Calculated properties

Calculations on a 2D form of ordered YCI0.5Br0.5 in Cm, #8 (1 ML) with PBE+D3(BJ) (remark: doubtful) yield an electron work function of 4.5 eV.
With PBEsol, we obtain for gallium incorporated on the tin sublattice (next to 2 Si and 2 Sn) in ordered Si0.5Sn0.5 in I-4m2, #119 (6.67% Ga doping) an a of 4.158 Å, a lattice parameter c of 18.22 Å, an average nearest-neighbor distance at the 4-coordinate dopant site of 2.513 Å and a relative change in volume per atom of -1.530 %.